DFT results

Task: estimate the r2SCAN+rVV10 result for Li2BeZnGa2As4 (space group P-4m2).
Answer: volume per atom 18.2 Å³ per atom

Q: What does DFT-LDA give for Sc3Hf2TiC4 (space group P-3m1)?
A: The shear modulus is 95 GPa and the E is 231 GPa.

Q: What does r2SCAN meta-GGA give for Pd4Al (space group I4/m)?
A: The net spin moment is 0.00 μB/atom.

Task: estimate the r2SCAN meta-GGA result for YFe3Si2 (space group P6/mmm).
Answer: volume per atom 14.3 Å³ per atom

Task: estimate the r2SCAN meta-GGA result for Sc3O (space group P63/mcm).
Answer: mean surface energy of the equilibrium morphology 1.36 J m⁻², area fraction of the dominant facet family in the Wulff shape 53 %, flatness of the Wulff construction 1, elongation of the equilibrium crystal shape 1.1, sphericity of the equilibrium crystal shape 0.96 and E_form (5 nm NP) -1.382 eV atom⁻¹

Task: estimate the PBE0 result for Ba4SrO5 (space group I4/m) (remark: without LO-TO splitting).
Answer: highest-frequency Γ mode without LO–TO splitting 311 cm^-1

Task: estimate the r2SCAN+rVV10 result for Sn2Se3 (space group R-3m).
Answer: elongation of the equilibrium crystal shape 1, flatness of the Wulff construction 2.26, area fraction of the dominant facet family in the Wulff shape 42 %, mean surface energy of the equilibrium morphology 0.28 J m⁻², E_form (5 nm NP) -0.364 eV atom⁻¹ and sphericity of the equilibrium crystal shape 0.83

Q: What does r2SCAN meta-GGA give for Rb3BaIO6 (space group R-3c)?
A: The compression modulus is 33 GPa.

Q: What does r2SCANh give for PbLu15Bi15PdO48 (space group R3) (remark: with spin-orbit coupling)?
A: The E_hull (compound itself excluded from the hull) is 62 meV/atom.

Q: What does r2SCAN meta-GGA give for the (110) surface plane of Ca2As2O7 (space group C2/c)?
A: The surface formation energy is 0.67 J m⁻².

Q: What does r2SCAN meta-GGA give for the (1-11) surface plane of Hf3ZrO8 (space group P1)?
A: The surface formation energy is 1.42 J m⁻².

Task: estimate the r2SCAN meta-GGA result for the (010) surface plane of BiRuS (space group P21/c).
Answer: ionization potential (IP) 4.52 eV